DFT results

* P6_3/mmc Dy(10-10)/Fddd Ag2SO4(111) Schottky contact: r²SCAN+rVV10 with HSE06 band edges (remark: this method failed a lab check: a barrier's change between two metals on one substrate; 4f levels left out) Ec − EF at the interface 0.67 eV, EF − Ev at the interface 2.49 eV
* Fm-3m TiC(100) on Fm-3m BaF2(111): r²SCAN+rVV10 (remark: this method failed a lab check: work of separation) interface separation energy 0.58 J m-2
* P6_3mc AlN(10-10) on Fm-3m TiC(100): r²SCAN+rVV10 (remark: an idealized interface; this method failed its lab check) clamped-ion inverse interface capacitance -0.2 m²/F, clamped-ion EOT penalty -0.1 Å
* crystalline W3ZrN4 on amorphous Al2O3: r²SCAN (remark: a learned potential made the glass) metal work function after separation from the dielectric 4.478 eV, unrelaxed W_sep 1.311 J m-2
* Hf on Ga2AsSb(110): r²SCAN interface energy per unit area -0.63 J m-2
* AuIn2 on AlP(110): r²SCAN with HSE06 band edges (remark: this method failed its lab check) Ec − EF at the interface 0.94 eV, EF − Ev at the interface 1.31 eV
* ZnTe(110) contacted by Hf3Si2: r²SCAN with HSE06 band edges (remark: this method failed a lab check: a barrier's change between two contacts on one III–V crystal; this method failed a lab check: a barrier's change between two nitrides or other such compounds on Si or Ge) Ec − EF at the interface 0.90 eV, EF − Ev at the interface 1.06 eV
* I4/mmm K2HgO2(110) on P63/mmc YSF(0001): r²SCAN+rVV10 interface separation energy 0.74 J m-2, smallest cross-interface atomic separation 2.12 Å, interfacial dipole shift -1.95 eV
* P3121 Se(10-10) on I-4 BPO4(100): r²SCAN+rVV10 interface separation energy 0.16 J m-2, smallest cross-interface atomic separation 2.90 Å, interfacial dipole shift -0.03 eV
* P-3m1 CaMg2As2(0001) on R-3c LaAlO3(01-12): r²SCAN+rVV10 smallest cross-interface atomic separation 1.91 Å
* AlGaSb2(001) contacted by Pd3Sn: r²SCAN with HSE06 band edges (remark: this method failed its lab check) Ec − EF at the interface 0.57 eV, EF − Ev at the interface 0.28 eV
* interface of SiGe (Ge content 93.75%) with CdMgS (Cd content 6.25%), coherently strained to (110)-oriented Ge: HSE06 + SOC (remark: this method failed a lab check: barrier for electrons) CBO (Cd0.0625Mg0.9375S relative to Si0.0625Ge0.9375) 0.450 eV
* interfacial indium impurity on silicon lattice sites, Y3Si5(0001) on Si(111), 1.3×10¹⁴ atoms/cm²: r²SCAN (remark: a nearly equal site gives another shift; an idealized interface; this method failed its lab check) ΔE vs. main interface site (Si site, Si interior) 0.97 eV, relative energy ΔE (Si site, Si atomic layer 6, main interface site = 0) 0.84 eV, relative energy (Si site in the 3rd Si atomic layer vs. main interface site) 0.58 eV, energy change on moving the impurity from the main interface site to a substitutional site in the second atomic layer of Si 0.00 eV, ΔE vs. main interface site (Si site, atomic layer 1 of Si) 0.18 eV, dopant energy on the Si lattice site in the second Y3Si5 atomic layer from the interface, relative to the primary interface site 0.10 eV
* Fm-3m Ir(100) on Fd-3m LaMg2(100): r²SCAN+rVV10 interface separation energy 4.51 J m-2, smallest cross-interface atomic separation 2.60 Å, CPD 2.49 eV
* interface of BaZr0.25Ge0.75O3 with YSc0.25Lu0.75O3, coherently strained to (001)-oriented KNbO3: a dielectric-dependent hybrid + SOC VBO (BaZr0.25Ge0.75O3 relative to YSc0.25Lu0.75O3) -0.969 eV, calculated bandgap of BaZr0.25Ge0.75O3 3.749 eV, calculated bandgap of YSc0.25Lu0.75O3 6.435 eV
* 4H-SiC(0001) contacted by TaNi2: r²SCAN interface energy per unit area 1.68 J m-2
* amorphous ScSmO3 on GaN: dielectric-dependent PBE0 (remark: a learned potential made the glass; 4f levels left out) calculated forbidden gap width of the dielectric 5.584 eV
* Nb3Ba on amorphous ZrO2: r²SCAN (remark: a learned potential made the glass; this method failed a lab check: effective work function on HfO₂) effective metal work function 3.555 eV
* interface of Ge with SiGe (Ge content 46.875%), coherently strained to (001)-oriented Ge: HSE06 + SOC CBO (Si0.53125Ge0.46875 relative to Ge) -0.373 eV, VBO (Ge relative to Si0.53125Ge0.46875) 0.304 eV, calculated bandgap of Ge 0.716 eV, calculated bandgap of Si0.53125Ge0.46875 0.646 eV
* C2/c Bi2Se3O10(110) on P-4m2 Ga2AsP(100) [zincblende (110)]: r²SCAN+rVV10 with HSE06 band edges VBO (Bi2Se3O10 relative to Ga2AsP) -2.72 eV
* F-43m CdSe(110) on R-3m SrCN2(11-20): r²SCAN+rVV10 with HSE06 band edges VBO (CdSe relative to SrCN2) 0.54 eV, CBO (CdSe relative to SrCN2) -2.48 eV
* Mo0.75W0.25Se2/ZrS2 van der Waals heterostructure: HSE06 with r²SCAN's spin-orbit shift calculated bandgap of ZrS2 1.981 eV, calculated bandgap of Mo0.75W0.25Se2 1.776 eV
* amorphous Y0.7Ga0.3O0.91N0.39 on 4H-SiC: r²SCAN with hybrid band edges (remark: a learned potential made the glass; this method failed a lab check: barrier for electrons) conduction-edge offset (Y0.7Ga0.3O0.91N0.39 relative to 4H-SiC) -0.15 eV
* SnS2/PtS2 van der Waals heterostructure: r²SCAN+rVV10 with HSE06 band edges (remark: this method failed a lab check: barrier for holes) VBO (PtS2 relative to SnS2) 0.504 eV
* C2/m MgMoO4(010) on C2/m HgCdO2(11-1): r²SCAN+rVV10 with HSE06 band edges VBO (MgMoO4 relative to HgCdO2) -1.41 eV, CBO (MgMoO4 relative to HgCdO2) 1.85 eV
* AlRu on amorphous HfO2: r²SCAN (remark: a learned potential made the glass; this method failed a lab check: effective work function on HfO₂) effective metal work function 3.797 eV
* Fm-3m PrH2(110) on C2/c Cu6Sn5(110): r²SCAN+rVV10 interface separation energy 1.51 J m-2, smallest cross-interface atomic separation 1.64 Å, CPD -2.68 eV
* C2/m As2Te3(100) on Pnma LaBO3(100): r²SCAN+rVV10 interface separation energy 0.30 J m-2, smallest cross-interface atomic separation 3.08 Å, interfacial dipole shift -0.01 eV
* Cu3Au(111) deposited on YF3(010): r²SCAN+rVV10 interlayer distance at the interface 2.61 Å
* F-43m TaRuSb(110) on F-43m BP(110): r²SCAN+rVV10 interface separation energy 2.76 J m-2, smallest cross-interface atomic separation 2.27 Å, interfacial dipole shift -1.24 eV
* Pm-3m HfIr3(111)/C2/c Ta2O5(100) Schottky contact: r²SCAN+rVV10 with HSE06 band edges (remark: this method failed a lab check: a barrier's change between two metals on one substrate) Ec − EF at the interface 1.22 eV, EF − Ev at the interface 3.47 eV
* Fddd BaAu2P4(001) on F-43m ZnSe(110): r²SCAN+rVV10 smallest cross-interface atomic separation 2.26 Å